We ran SCAN on LaRu4Sb12 (space group Im-3) and found that its mean atomic volume is 23.5 A^3/atom.